ordered SnSe0.75Te0.25 (space group Pm, No. 6) / rev-vdW-DF2 / Sn-site bond length averaged over the 3 nearest neighbours: 2.862 Å